Calculated properties

Crystal  Symmetry  Theory  Static ε_r
InGa2AlO6  R-3  DFT-PBEsol  14